tetragonal Li$_6$NCl$_3$ (I4/m) by DFT (PBE) → average volume per atom 15.8 Å^3/atom
hexagonal ordered W$_{0.75}$Mo$_{0.25}$S$_2$ (P-6m2), +4.5% equibiaxial strain in (0001), other strain components zero by GFN1-xTB (tight binding) → strain energy 45.99 meV atom⁻¹, mean in-plane stress σ$_∥$ (positive = tensile) 8.775 GPa